MoTcN10Cl4 (Cm)
functional: r2SCAN+rVV10
E_f: -0.4 eV atom⁻¹

Ba2 Fe1 Ni1 O6 (No. 166)
functional: r2SCAN
E_f: -2.1 eV atom⁻¹

Li5HF6 (P1)
functional: HSE06
E_f: -2.8 eV atom⁻¹

C1 Cl2 N2 S2 (No. 61)
functional: rev-vdW-DF2
E_f: 0.0 eV atom⁻¹

Br1 Cu2 Gd1 I4 (No. 87)
functional: r2SCAN+rVV10
E_f: -0.9 eV atom⁻¹

Cs6 Fe1 Mo2 O10 (No. 2)
functional: r2SCAN+U
E_f: -2.0 eV atom⁻¹

LaCu2Ge2 (I4/mmm)
functional: PBE
E_f: -0.6 eV atom⁻¹

B1 Ca1 N1 Ni1 (No. 129)
functional: r2SCAN
E_f: -1.0 eV atom⁻¹

Mn6 Na5 P2 Sb4 (No. 139)
functional: PBE
E_f: -0.2 eV atom⁻¹

Li5 Mn3 O8 (No. 10)
functional: r2SCAN+U
E_f: -2.1 eV atom⁻¹

Al2 B1 H12 Li3 (No. 36)
functional: r2SCAN
E_f: -0.2 eV atom⁻¹

C1 Mn1 Si1 Th1 (No. 129)
functional: r2SCAN
E_f: -0.5 eV atom⁻¹

B1 Li1 (No. 166)
functional: r2SCAN
E_f: 0.1 eV atom⁻¹

B14 Co4 Lu3 (No. 65)
functional: r2SCAN
E_f: -0.5 eV atom⁻¹

Mn1 Mo1 O6 Sr2 (No. 139)
functional: r2SCAN
E_f: -2.7 eV atom⁻¹

Ba1 Br3 Li1 (No. 62)
functional: r2SCAN
E_f: -2.2 eV atom⁻¹

Bi1 F1 H2 O2 (No. 11)
functional: HSE06
E_f: -1.4 eV atom⁻¹

Ac1 Al1 F6 (No. 166)
functional: r2SCAN0
E_f: -4.4 eV atom⁻¹

Cs1 F6 Mn2 (No. 62)
functional: r2SCAN+U
E_f: -3.0 eV atom⁻¹

Ba3 Bi2 Li1 (No. 139)
functional: r2SCAN
E_f: -1.0 eV atom⁻¹

Al2 Hf4 Ni1 (No. 65)
functional: r2SCAN
E_f: -0.4 eV atom⁻¹

Ca2RhRuO6 (C2/m)
functional: r2SCAN
E_f: -2.0 eV atom⁻¹

BaY3H6 (P-3m1)
functional: r2SCAN
E_f: -0.7 eV atom⁻¹

O4 Sr1 Ta1 Tl1 (No. 36)
functional: HSE06
E_f: -2.5 eV atom⁻¹

Er7 Os2 Po2 (No. 44)
functional: r2SCAN
E_f: -0.7 eV atom⁻¹

Fe1 O1 (No. 2)
functional: r2SCAN+U
E_f: -1.4 eV atom⁻¹
measured: Fe1 O1 (Fm-3m): formation enthalpy = -271.9 kJ/mol (298 K)

Ag1 O3 Pd1 (No. 65)
functional: r2SCAN
E_f: -0.4 eV atom⁻¹

Pd2 Zn1 Zr1 (No. 225)
functional: PBE
E_f: -0.6 eV atom⁻¹

Ga7 Ni9 (No. 71)
functional: r2SCAN
E_f: -0.3 eV atom⁻¹

La2 Mn3 N4 (No. 2)
functional: r2SCAN
E_f: -1.0 eV atom⁻¹

Mg1 Mn1 O6 P2 (No. 149)
functional: r2SCAN+U
E_f: -2.5 eV atom⁻¹

Al1 K3 P2 (No. 72)
functional: r2SCAN
E_f: -0.6 eV atom⁻¹